| compound | symmetry | functional | ω$_{p}$ [eV] | root-mean-square Fermi velocity [×10⁵ m/s] | product of resistivity and mean free path [×10⁻¹⁶ Ω m²] | smallest principal plasma frequency [eV] | maximum plasma energy ħω_p [eV] | figure of merit ρλ along the optimal transport axis [×10⁻¹⁶ Ω m²] |
|---|---|---|---|---|---|---|---|---|
| Mn$_{5}$Sb$_{4}$ | I4/m, No. 87 | r²SCAN | 2.76 | 4.63 | 33.0 | 2.10 | 3.75 | 19.7 |